DFT results

1. rhombohedral La3BiO6 [R-3], gap: own, wavelength: 532, height: 106: r2SCAN, with independent particles largest principal refractive index at 532 nm 2.29